* amorphous In-Ga-Zn oxide (In:Ga:Zn = 1:1:2), O atom (neighbours Zn at 1.89 Å (which has 4 O), Zn at 1.96 Å (4 O), In at 2.14 Å (5 O); 2.31 Å from the defect) at an O vacancy (charge +2; the missing O was bonded to 2 In and 2 Zn; nearest metals Zn at 2.3 Å, In at 2.3 Å, In at 2.3 Å, Zn at 2.8 Å and Zn at 3.2 Å): r2SCAN (remark: not checked against measurements; a learned potential made the glass; without the cell's charged background, about 0.2 eV higher per unit of positive charge; with the core hole its sign may differ) initial-state O 1s binding-energy shift (relative to its element's mean in the defect-free film) -0.02 eV, initial-state O 1s binding-energy shift (relative to the same atom without the defect) 0.89 eV